Within transition-state theory on ωB97M-V//r²SCAN+rVV10, the reaction O-H* + Si(nPr)(OMe)3 → O-Si(nPr)(OMe)2* + MeOH (Si(nPr)(OMe)3 = trimethoxy(propyl)silane) on a-TiO₂ with a surface OH coverage of 4.1 per nm² (1.46 nm² cell, gas at 10 Pa) (remark: r2SCAN+rVV10 missed its lab check on sticking probabilities; one patch of a glass that a learned potential made; the saddle covers only part of the step; the saddle may be that of another motion; with estimated vibrations) is found to have an Arrhenius activation energy Ea with the adsorbed state as initial state, T = 250 °C of 0.56 eV, a decadic logarithm of the rate coefficient in s⁻¹ for reaction out of the adsorbed state at 250 °C of 5.4, a base-10 logarithm of the reverse rate coefficient in s⁻¹ at 250 °C of 12.4 and a lg of the reactive collision probability at the surface at 250 °C of -2.3.

The reaction [C4H11O2Si]* + Mo(CO)6 → [C4H11O2Si]Mo(CO)5* + CO at a full inhibitor layer of butyltrihydroxysilane (bound by Si(nBu)(OH)3 + H* → SiC4H11O2* + H2O; 2.8 per nm²) on a-SiO₂ with a surface OH coverage of 4.1 per nm² (1.45 nm² cell, gas at 10 Pa) was studied in transition-state theory on optB88-vdW//r²SCAN+rVV10 (remark: not checked against measurements; an unconfirmed saddle; one patch of a glass that a learned potential made; the slab has a lower form; with estimated vibrations), where its Arrhenius activation energy Ea with the adsorbed state as initial state, T = 250 °C equals 1.34 eV, its decadic logarithm of the rate coefficient in s⁻¹ for reaction out of the adsorbed state at 250 °C equals -0.5, its base-10 logarithm of the reverse rate coefficient in s⁻¹ at 250 °C equals 8.5 and its lg of the reactive collision probability at the surface at 250 °C equals -9.2.

Within transition-state theory on HSE06-D3(BJ)//r²SCAN+rVV10, the reaction O-H* + HfCl4 → O-HfCl3* + HCl at a full inhibitor layer of aniline (bound by aniline + OH* → C6H6N* + H2O; 4.3 per nm²), less one molecule per cell, on amorphous InGaZnO4 with 6.9 OH per nm² (1.16 nm² cell, gas at 10 Pa) (remark: not checked against measurements; from a constrained structure, not a true saddle; one patch of a glass that a learned potential made; the slab has a lower form; with estimated vibrations) is found to have an Arrhenius activation energy Ea with the adsorbed state as initial state, T = 250 °C of 1.08 eV, a decadic logarithm of the rate coefficient in s⁻¹ for reaction out of the adsorbed state at 250 °C of 2.7 and a lg of the reactive collision probability at the surface at 250 °C of -3.0.

Within transition-state theory on r²SCAN+rVV10, the reaction O-H* + MoCl5 → O-MoCl4* + HCl at a full inhibitor layer of bis(dimethylamino)dimethylsilane (bound by SiMe2(NMe2)2 + H* → SiC4H12N* + C2H7N; 1.8 per nm²) on amorphous Al2O3 with 7.2 OH per nm² (1.11 nm² cell, gas at 10 Pa) (remark: not checked against measurements; from a constrained structure, not a true saddle; one patch of a glass that a learned potential made; the slab has a lower form; the top may be a constrained point on the way into the layer; with estimated vibrations) is found to have an Arrhenius activation energy Ea with the adsorbed state as initial state, T = 400 °C of 0.27 eV, a log10(ν / s⁻¹) of the reaction out of the adsorbed state at 400 °C of 12.2, a decadic logarithm of the rate coefficient in s⁻¹ for reaction out of the adsorbed state at 400 °C of 10.2, a base-10 logarithm of the reverse rate coefficient in s⁻¹ at 400 °C of 9.4 and a lg of the reactive collision probability at the surface at 400 °C of -2.4.

The reaction Ru(EtCp)2 → C14H17Ru* + H* (by C-H scission; Ru(EtCp)2 = bis(ethylcyclopentadienyl)ruthenium) at a full inhibitor layer of hexanethiol (bound by HexSH → C6H13S* + ½ H2; 6.1 per nm²), less one molecule per cell, on clean Cu(111) surface (1.48 nm² cell, gas at 10 Pa) was studied in transition-state theory on rev-vdW-DF2//r²SCAN+rVV10 (remark: not checked against measurements; a higher saddle may lie on the way; an unconfirmed saddle; the inhibitors move aside, over an unknown barrier; with estimated vibrations), where its Arrhenius activation energy Ea with the adsorbed state as initial state, T = 250 °C equals 3.00 eV, its decadic logarithm of the rate coefficient in s⁻¹ for reaction out of the adsorbed state at 250 °C equals -15.0, its base-10 logarithm of the reverse rate coefficient in s⁻¹ at 250 °C equals 10.8 and its lg of the reactive collision probability at the surface at 250 °C equals -29.1.

Within transition-state theory on optB88-vdW//r²SCAN+rVV10, the reaction CH3O3S* + H2O → MeSO3H + OH* at a full inhibitor layer of methanesulfonic acid (bound by MeSO3H → CH3SO3* + ½ H2; 6.1 per nm²) on clean W(110) surface (1.48 nm² cell, gas at 10 Pa) (remark: r2SCAN+rVV10 missed its lab check on layers' densities and losses; a higher saddle may lie on the way; a lower path may exist; includes a rearrangement of the surface; the top comes before the co-reactant splits) is found to have an Arrhenius activation energy Ea with the adsorbed state as initial state, T = 250 °C of 2.02 eV and a decadic logarithm of the rate coefficient in s⁻¹ for reaction out of the adsorbed state at 250 °C of -6.3.

Within transition-state theory on rev-vdW-DF2//r²SCAN+rVV10, the reaction GeH4 → GeH3* + H* on bare Si(100), with buckled dimers (p(2×2)) (1.18 nm² cell, gas at 10 Pa) (remark: this method missed its lab check on sticking probabilities; a lower path may exist) is found to have an Arrhenius activation energy Ea with the adsorbed state as initial state, T = 250 °C of 0.35 eV, a decadic logarithm of the rate coefficient in s⁻¹ for reaction out of the adsorbed state at 250 °C of 9.0, a base-10 logarithm of the reverse rate coefficient in s⁻¹ at 250 °C of -7.0 and a lg of the reactive collision probability at the surface at 250 °C of -2.6.

Within transition-state theory on HSE06-D3(BJ)//r²SCAN+rVV10, the reaction [CH3O3S]* + Ru(tmm)(CO)3 → [CH3O3S]Ru(tmm)(CO)2* + CO (Ru(tmm)(CO)3 = tricarbonyl(trimethylenemethane)ruthenium) at a full inhibitor layer of methanesulfonic acid (bound by MeSO3H + NH2* → CH3SO3* + NH3; 3.4 per nm²) on a-Si₃N₄ with 4.3 NH₂/nm² and 4.3 NH/nm² (1.16 nm² cell, gas at 10 Pa) (remark: not checked against measurements; an unconfirmed saddle; its edge-sharing tetrahedra may be unusually reactive; one patch of a glass that a learned potential made; the slab has a lower form; with estimated vibrations) is found to have an Arrhenius activation energy Ea with the adsorbed state as initial state, T = 250 °C of 1.94 eV, a decadic logarithm of the rate coefficient in s⁻¹ for reaction out of the adsorbed state at 250 °C of -5.2, a base-10 logarithm of the reverse rate coefficient in s⁻¹ at 250 °C of 9.1 and a lg of the reactive collision probability at the surface at 250 °C of -17.3.